rock-salt LiCl (Fm-3m); PBE (remark: doubtful); harmonic mean of the directional hole effective masses: 1.156 m_e
Al2PAs (P-4m2); PBE; harmonic mean of the directional hole effective masses: 0.281 m_e
Al2BP3 (I-4m2), -0.5% uniaxial strain along [100]; optB86b-vdW; harmonic mean of the directional hole effective masses: 0.343 m_e
GaAlN2 (R3m); r²SCAN; harmonic mean of the directional hole effective masses: 0.525 m_e
tetragonal PtS; PBE (remark: doubtful); harmonic mean of the directional hole effective masses: 0.433 m_e
calcium bromide (CaBr2) (Pnnm), on the lattice of CaCl2; TPSS; harmonic mean of the directional hole effective masses: 0.923 m_e
K2Te (Fm-3m), +2% biaxial strain in the (001) plane; r²SCAN (remark: doubtful); harmonic mean of the directional hole effective masses: 2.538 m_e
wurtzite AlN, +1% uniaxial strain along [11-20]; PBE; harmonic mean of the directional hole effective masses: 0.653 m_e; energy relative to the unstrained structure: 1.009 meV atom⁻¹; longitudinal stress in uniaxial tension (+) or compression (−): 3.115 GPa
InB3N4 (P-43m), -0.75% biaxial strain in the (001) plane; PBEsol+D3 (remark: doubtful); harmonic mean of the directional hole effective masses: 1.054 m_e
lithium zirconium nitride (Li2ZrN2) (P-3m1), -0.8% biaxial strain in the (0001) plane; r²SCAN; harmonic mean of the directional hole effective masses: 0.525 m_e; energy relative to the unstrained structure: 2.057 meV atom⁻¹; average in-plane stress (tensile positive): -3.604 GPa
layered NbLiO2, at 4 GPa; PBEsol; harmonic mean of the directional hole effective masses: 0.625 m_e
zinc-blende BP (F-43m), +2.4% biaxial strain in the (001) plane; GFN1-xTB (tight binding); harmonic mean of the directional hole effective masses: 0.221 m_e; energy relative to the unstrained structure: 13.99 meV atom⁻¹; average in-plane stress (tensile positive): 7.534 GPa